Those unreacted O-H bonds that were held in place (3 per cell) around the step O-H* + O-Hf(OH)3* → (O)2Hf(OH)2* + H2O (earlier: HfCl4 binds at O-H and loses Cl as HCl, then H2O replaces the grafted group's Cl with OH, releasing HCl (three times)) on hydroxylated monoclinic HfO2(-111), with 2.3 terminal OH and 2.3 bridging OH per nm² (1.3 nm² cell) was studied in finite-field PBEsol (remark: not checked against measurements; the product may have lower forms; each bond is taken as a local mode), where its total stretching-mode intensity IIR after the reaction step (surface-normal field) equals 47 km/mol. Those unreacted O-H bonds that were held in place (11 per cell) around the step O-H* + O-HfCl3* → (O)2HfCl2* + HCl (earlier: HfCl4 binds at O-H and loses Cl as HCl) on hydroxylated α-Al2O3(0001), with 15.3 bridging OH per nm² (1.4 nm² cell) was studied in finite-field PBEsol (remark: not checked against measurements; each bond is taken as a local mode), where its ΣI_IR of their stretches (before the step, E ∥ surface normal) equals 65 km/mol. Within finite-field PBEsol, those unreacted Si-H bonds that were held in place (7 per cell) around the step SiH2Cl2(g) → SiH2Cl* + Cl* (at two bonded surface atoms (bare Ge and bare Ge)) on otherwise H-terminated Si(110) (computational cell 1.3 nm² in area) (remark: not checked against measurements; the product may have lower forms; each bond is taken as a local mode) is found to have a total stretching-mode intensity IIR after the reaction step (surface-normal field) of 35 km/mol.